{"compound": "Hg4SSe2Te", "space_group": "#121", "method": "TM", "average volume per atom [Å3/atom]": 29.7}